Calculated properties

Q: What does r2SCAN give for an O atom (bonded to 3 Ga; 2.87 Å from the defect) at an O vacancy holding one H (charge -1; as H on metal; the missing O was bonded to 1 In and 2 Ga; nearest metals Ga at 1.6 Å, In at 1.6 Å, Ga at 2.2 Å, In at 3.1 Å and Ga at 3.6 Å) in amorphous InGaZnO4 (cooled at 3 K/ps) (remark: not checked against measurements; a learned potential made the glass; metals trap two of the electrons, and in HSE06 such forms are almost never as stable as charge +1; without the cell's charged background, about 0.2 eV higher per unit of positive charge; with the core hole its sign may differ)?
A: The initial-state ΔBE(O 1s) vs. the O mean in the defect-free film is 0.55 eV and the initial-state oxygen 1s core-electron binding energy minus that of the same atom without the defect is -0.27 eV.